Simulation summary

| crystal | symmetry | case | theory | result |
|---|---|---|---|---|
| hexagonal NiCo₃ | #187 | - | WC | N(E) within ~0.2 eV of E_F 0.977 states/eV per atom; Fermi velocity averaged over the Fermi surface 3.014 10⁵ m/s; spin polarisation in the vicinity of the Fermi level -67.78 %; maximum local spin moment 1.667 μB; MAE per atom (> 0 for easy axis) 0.011 meV/atom; uniaxial magnetocrystalline anisotropy constant K_u (positive for easy axis) 0.166 MJ/m³ |
| TiMnIrGe | F-43m | - | HSE | incompressibility 244 GPa |
| orthorhombic ordered In₀.₂₅Al₀.₇₅P | #38 | (100) biaxial strain, ε = +1% | MACE-MPA-0 (machine-learned potential) | V/N 22.4 A^3/atom |
| tetragonal AgSc₅Se₈ | #82 | - | GGA-PBEsol | m_e* 0.74 m0 |